{"compound": "dimerized Si(100) (2×1) with a monolayer of Cl, one on each dimer atom", "system": "surface Si atom (bonded to 3 Si, and to C of the adsorbate; 1.8 Å below the adsorbate-free surface's top heavy atom) beside reacted AlHMe2 (split into CH4AlCl (with Cl from the slab, on Cl) and CH3 (on Si)), coverage 0.85 × 10¹⁴ cm⁻²", "method": "r²SCAN+rVV10", "remark": "other products may be lower", "shortest Si–Si bond length [Å]": 2.37, "maximum Si–Si bond length [Å]": 2.44, "Si–C(ads) bond length [Å]": 1.87}